First-principles data

Compound & Symmetry & Method & Result \\
\hline
Bi6CoO8(SO4)2 & C2, No. 5 & r²SCAN+U & avg. Bader vol. (Bi) 19.4 Å^3; avg. Bader vol. (Co) 10.5 Å^3; avg. Bader vol. (S) 3.5 Å^3; avg. Bader vol. (O) 14.3 Å^3 \\
YRh4In & F-43m, No. 216 & r²SCAN & avg. Bader vol. (Y) 14.0 Å^3; avg. Bader vol. (Rh) 17.5 Å^3; avg. Bader vol. (In) 17.9 Å^3 \\
Y2CuZn5 & Cmcm, No. 63 & r²SCAN & avg. Bader vol. (Y) 16.5 Å^3; avg. Bader vol. (Cu) 22.3 Å^3; avg. Bader vol. (Zn) 18.1 Å^3 \\
RbAgH2Br4 & I222, No. 23 & r²SCAN+rVV10 & avg. Bader vol. (Rb) 27.5 Å^3; avg. Bader vol. (Ag) 24.1 Å^3; avg. Bader vol. (H) 3.7 Å^3; avg. Bader vol. (Br) 36.5 Å^3 \\
Mg2Ga8Al & P4/mmm & r²SCAN & avg. Bader vol. (Mg) 6.2 Å^3; avg. Bader vol. (Ga) 21.8 Å^3; avg. Bader vol. (Al) 12.7 Å^3 \\
WRhPt & I4mm, No. 107 & r²SCAN & avg. Bader vol. (W) 13.0 Å^3; avg. Bader vol. (Rh) 14.8 Å^3; avg. Bader vol. (Pt) 16.8 Å^3 \\
Ta3V2W3 & Immm & r²SCAN & avg. Bader vol. (Ta) 15.4 Å^3; avg. Bader vol. (V) 12.0 Å^3; avg. Bader vol. (W) 19.4 Å^3 \\
Ti4GeC3 & P6_3/mmc, No. 194 & r²SCAN & avg. Bader vol. (Ti) 8.5 Å^3; avg. Bader vol. (Ge) 21.6 Å^3; avg. Bader vol. (C) 12.8 Å^3 \\